Calculated properties

K2Na4BiSb (space group No. 187) was studied in r²SCAN shifted to the HSE06 gap + spin-orbit coupling, where its refractive index at 589 nm (E ⊥ c) equals 3.07 and its index of refraction along c at a wavelength of 589 nm equals 3.60.